First-principles data

In1 Zn16 Zr2 (space group R3m) by r2SCAN meta-GGA => average Bader volume of Zr 16.8 Å^3, average Bader volume of Zn 14.7 Å^3, average Bader volume of In 20.3 Å^3
Zr3NiPt2ZnAl2 (space group Amm2) by r2SCAN meta-GGA (remark: metallic, and in good metals electrons carry most of the heat) => K/μ 3.08, speed of sound (longitudinal) 4.99 km/s, shear-wave speed c_s 2.37 km/s, v_m 2.67 km/s, T_Debye 309 K, minimum lattice thermal conductivity 0.82 W m-1 K-1
Ru1 Ta3 Zr2 (space group P6_3/mmc) by r2SCAN meta-GGA => small-sphere absorption in water over the 400–700 nm range 14 μm²/μm³, small-sphere absorption in water over the 700–1350 nm range 3.2 μm²/μm³
Ca1 In3 Pd1 (space group Pnma) by r2SCAN meta-GGA => formation energy from the elements -0.58 eV atom⁻¹
Ag1 Cl6 Cs2 Y1 (space group Fm-3m) by r²SCAN+rVV10 shifted to the HSE06 gap => long-wavelength limit of the optical refractive index n_∞ 1.74, electronic dielectric constant 3.02, refractive index at 589 nm 1.76, reciprocal dispersive power 42, threshold energy for direct absorption of 1 per micrometer 5.71 eV, calculated offset of the absorption onset above the band gap 0.30 eV
Ba3 In2 Pt4 (space group C2/m) by r2SCAN meta-GGA => unscreened Drude plasma frequency ħω_p 3.11 eV, minimum Drude plasma frequency over polarization directions 2.30 eV, lowest bulk plasmon energy 9.71 eV, solar-weighted absorptance of an optically thick sample 48 %, daylight transmittance of a 10 nm film 34 %, spectral extent of optical hyperbolicity 0.00 eV
C14H4O6 (space group P2_1/c) by r²SCAN+rVV10 => energy above the convex hull 211 meV per atom, cohesive energy (E_coh) 6.00 eV atom⁻¹, calculated density 1.86 g/cm3
B2 Rh3 (space group Fdd2) by r2SCAN meta-GGA => ρλ figure of merit along the worst transport axis 11.6 ×10⁻¹⁶ Ω m²
thallium monosulfide (space group R-3m) by r²SCAN+rVV10 => CIELAB lightness L* 65, redness (a*) 0.00, CIELAB b* -10, metric chroma C*_ab 10
Rh1 Sr1 Ti1 (space group P4/nmm) by r2SCAN meta-GGA => reflectivity at 450 nm 43 %, reflectivity at 550 nm 47 %, reflectivity at 633 nm 47 %, reflectivity at 650 nm 48 %
Ag2 Au9 Cu1 (space group P4/mmm) by r2SCAN meta-GGA => average Bader charge of Cu 0.43 e, average Bader charge of Ag 0.29 e, average Bader charge of Au -0.11 e
Al1 Gd1 (space group Cmcm) by r2SCAN meta-GGA => max. atomic-sphere spin moment m_s 7.31 μ_B, total energy of the lowest non-AM ordering minus that of the lowest AM ordering -43 meV per magnetic atom
I6 Rb1 Ti1 Tl2 (space group P1) by r²SCAN+U+rVV10 => calculated VBM–CBM gap 1.45 eV
Ba2 Ga3 Mg1 Pt4 (space group P-4m2) by r2SCAN meta-GGA => small-sphere absorption in water over the 400–700 nm range 26 μm²/μm³, small-sphere absorption in water over the 700–1350 nm range 6.7 μm²/μm³
CsCeTiS4 (space group P21/m) by r²SCAN+rVV10 shifted to the HSE06 gap => long-wavelength limit of the optical refractive index n_∞ 2.09, electronic dielectric constant 4.35, refractive index at 589 nm 2.16, long-wavelength Δn 0.108, birefringence (λ = 589 nm) 0.135, reciprocal dispersive power 21
Ca2 La1 Pt3 (space group Cmmm) by r2SCAN meta-GGA => unscreened Drude plasma frequency ħω_p 4.79 eV, minimum Drude plasma frequency over polarization directions 4.74 eV, lowest bulk plasmon energy 10.81 eV, −ε_1/ε_2 at 633 nm 0.29, solar-weighted absorptance of an optically thick sample 42 %, daylight transmittance of a 10 nm film 28 %